Calculated properties

Within PBE, K2PdF4 (I4/mmm) (-3% biaxial strain in the (001) plane, other dimensions held) is found to have a ⟨dNN⟩ of 2.247 Å, a shortest K nearest-neighbour distance of 2.538 Å and a distance from K to its farthest first-shell neighbor of 3.022 Å.
Within PBEsol, alpha-Si3N4 (P31c) (+3% biaxial strain in the (11-20) plane, other dimensions held) is found to have a ⟨dNN⟩ of 1.762 Å, a shortest Si nearest-neighbour distance of 1.751 Å and a distance from Si to its farthest first-shell neighbor of 1.792 Å.
Within PBE, TaNb3As2P2 (#8) (-2.4% uniaxial strain along [010], other dimensions held) is found to have a ⟨dNN⟩ of 2.541 Å, a shortest As nearest-neighbour distance of 2.591 Å and a distance from As to its farthest first-shell neighbor of 2.631 Å.
ordered Sn0.5Si0.5O2 (#65) (+1.6% biaxial strain in the (100) plane, other dimensions held) was studied in PBE, where its ⟨dNN⟩ equals 1.869 Å, its shortest Sn nearest-neighbour distance equals 2.050 Å and its distance from Sn to its farthest first-shell neighbor equals 2.143 Å.
Within PBEsol, PbSi5N8 (#166) (+4.5% biaxial strain in the (0001) plane, other dimensions held) is found to have a ⟨dNN⟩ of 1.914 Å, a shortest Pb nearest-neighbour distance of 2.186 Å and a distance from Pb to its farthest first-shell neighbor of 2.186 Å.
Within r²SCAN, Ti2Ta2Ru5Al (#38) (+2% uniaxial strain along [001], other dimensions held) is found to have a ⟨dNN⟩ of 2.662 Å, a shortest Ru nearest-neighbour distance of 2.646 Å and a distance from Ru to its farthest first-shell neighbor of 3.146 Å.
Within r²SCAN, a two-dimensional (2D) nanosheet of PbBi2Se4 (+3% uniaxial strain in its plane, at right angles to a shortest lattice vector) is found to have a ⟨dNN⟩ of 2.946 Å, a thickness d from the bottommost to the topmost atom of 10.48 Å, a shortest Pb nearest-neighbour distance of 3.063 Å, a distance from Pb to its farthest first-shell neighbor of 3.080 Å and an in-plane transverse strain of -0.731 %.
VPt2Se6 (#164) (on the lattice of TaPt2Se6) was studied in rev-vdW-DF2, where its ⟨dNN⟩ equals 2.531 Å and its average nearest-neighbor distance at the 6-coordinate V site equals 2.555 Å.
A two-dimensional (2D) nanosheet of WReS3Se (+3% uniaxial strain in its plane, at right angles to a shortest lattice vector, other dimensions held) was studied in PBE (remark: doubtful: the cell may not be fully relaxed), where its ⟨dNN⟩ equals 2.426 Å, its thickness d from the bottommost to the topmost atom equals 3.245 Å, its shortest Se nearest-neighbour distance equals 2.541 Å and its distance from Se to its farthest first-shell neighbor equals 2.559 Å.
BaZrO3 (Cmmm) (on the lattice of PbZrO3) was studied in PBE, where its ⟨dNN⟩ equals 2.274 Å and its average nearest-neighbor distance at the 5-coordinate Ba site equals 2.969 Å.
Within PBEsol, ordered NiGe0.25Si0.75 (#6) (on the lattice of Pt4GeSi3) is found to have a ⟨dNN⟩ of 2.394 Å and an average nearest-neighbor distance at the 10-coordinate Ni site of 2.685 Å.
Within PBEsol, wurtzite magnesium telluride (#186) (-3.6% biaxial strain in the (0001) plane, other dimensions held) is found to have a ⟨dNN⟩ of 2.719 Å, a shortest Mg nearest-neighbour distance of 2.719 Å and a distance from Mg to its farthest first-shell neighbor of 2.733 Å.
ordered Sn0.25Ge0.625Si0.125 (#160) (-3% biaxial strain in the (0001) plane, other dimensions held) was studied in PBEsol, where its ⟨dNN⟩ equals 2.466 Å, its shortest Sn nearest-neighbour distance equals 2.547 Å and its distance from Sn to its farthest first-shell neighbor equals 2.697 Å.
ordered Ga1.5Al0.5O3 (#8) (+1.5% shear strain between [100] and [010]) was studied in PBE, where its ⟨dNN⟩ equals 1.878 Å, its shortest Al nearest-neighbour distance equals 1.888 Å and its distance from Al to its farthest first-shell neighbor equals 2.052 Å.
A sheet of GeBiSbS4 (+3.2% biaxial strain in its plane) was studied in LDA, where its ⟨dNN⟩ equals 2.667 Å, its thickness d from the bottommost to the topmost atom equals 9.495 Å, its shortest S nearest-neighbour distance equals 2.513 Å and its distance from S to its farthest first-shell neighbor equals 3.011 Å.
Within PBE, ordered WGe0.25Si1.75 (#6) (+5.4% shear strain between [100] and [010]) is found to have a ⟨dNN⟩ of 2.590 Å, a shortest W nearest-neighbour distance of 2.585 Å and a distance from W to its farthest first-shell neighbor of 2.710 Å.
indium oxide (In2O3) (#115) (on the lattice of Gd2O3) was studied in PBEsol, where its ⟨dNN⟩ equals 2.263 Å and its average nearest-neighbor distance at the 6-coordinate In site equals 2.304 Å.
Within r2SCAN+rVV10, In2Al4N3Sb3 (#156) (on the lattice of Ga2Al4N3Sb3) is found to have a ⟨dNN⟩ of 2.233 Å and an avg. 1NN shell distance (In site) of 2.157 Å.
Within PBEsol, In3GaAl2N6 (#156) (+2.4% biaxial strain in the (11-20) plane, other dimensions held) is found to have a ⟨dNN⟩ of 2.007 Å, a shortest Ga nearest-neighbour distance of 1.957 Å and a distance from Ga to its farthest first-shell neighbor of 2.058 Å.
A two-dimensional (2D) nanosheet of titanium dibromide (TiBr2) (+2.4% uniaxial strain along a shortest lattice vector, other dimensions held) was studied in r²SCAN, where its ⟨dNN⟩ equals 2.603 Å, its thickness d from the bottommost to the topmost atom equals 3.758 Å, its shortest Br nearest-neighbour distance equals 2.577 Å and its distance from Br to its farthest first-shell neighbor equals 2.854 Å.
Within PBE, lanthanum sesquicarbide (La2C3) (#220) (-1.5% uniaxial strain along [111], other dimensions held) (remark: doubtful: the cells may differ in a second way, such as a distortion that only some of them made, so their differences needn't come from the stated change) is found to have a ⟨dNN⟩ of 1.870 Å.
CSi5 (P-6m2) (+1% biaxial strain in the (0001) plane, other dimensions held) was studied in r²SCAN, where its ⟨dNN⟩ equals 2.141 Å, its shortest Si nearest-neighbour distance equals 1.931 Å and its distance from Si to its farthest first-shell neighbor equals 2.361 Å.
A two-dimensional (2D) nanosheet of ZrHfSe3Te was studied in PBEsol, where its ⟨dNN⟩ equals 2.689 Å, its thickness d from the bottommost to the topmost atom equals 3.438 Å, its lattice constant a equals 3.747 Å, its lattice parameter b equals 6.527 Å and its average nearest-neighbor distance at the 6-coordinate Hf site equals 2.693 Å.
sodium perrhenate (NaReO4) (#141) was studied in PBEsol (remark: doubtful), where its ⟨dNN⟩ equals 1.841 Å.